Calculations on [VO(H₂PO₄)(H₃PO₄)(OH)(H₂O)₂]+ in aqueous media (distorted octahedral, singlet, ligand bound by 2 phosphoryl O, protonated at phosphoryl O ×5; ligand, in any protonation state: phosphate) with B3LYP-D4/C-PCM with no outer waters yield a shortest phosphoryl O–V bond of 1.904 angstrom, a longest V–O bond to the ligand's phosphoryl groups of 1.926 angstrom, a length of the terminal V–oxo bond of 1.555 angstrom, a V–O(hydroxo) bond length of 1.769 angstrom, a r_min(V–O_water) of 2.082 angstrom and a d_max(V–OH2) of 2.482 angstrom.